Computed values

At the DFT (PBEsol) level, CaGe2SiS5 (Cm) (remark: doubtful: it includes the strain energy of another functional's geometry) shows an enthalpy of formation of -0.68 eV/atom.

At the DFT (PBEsol) level, Pb2TiSnO6 (Fm-3m) shows an enthalpy of formation of -1.89 eV/atom.